- pristine Ru(0001), surface Ru atom (bonded to 9 Ru, and to Cl of the adsorbate; level with the adsorbate-free surface's top heavy atom; one of 9 alike) beside reacted PCl3 (split into P (on Ru) and 3 × Cl (on Ru)), coverage 0.99 × 10¹⁴ cm⁻²: RPBE ΔSCF on r2SCAN+rVV10 geometries (remark: its lab check passed, but had no case like this; other products may be lower) Ru 3d5/2 binding energy (referenced to the Fermi level, calibrated to one measured line) 279.79 eV, Ru 3d5/2 core-level shift with respect to the substrate line -0.21 eV
- clean RuAl(110) surface, surface Ru atom (bonded to 6 Al and 4 Ru, and to Cl and Al of the adsorbate; 0.1 Å above the adsorbate-free surface's top heavy atom; one of 2 alike) beside intact adsorbed AlMeCl2, coverage 1.00 × 10¹⁴ cm⁻²: r2SCAN ΔSCF on r2SCAN+rVV10 geometries (remark: its lab check passed, but had no case like this; its calibration, in a metal, may not carry over; at best metastable, as a reacted form is lower) Ru 3d5/2 binding energy (referenced to the Fermi level, calibrated to one measured line) 278.81 eV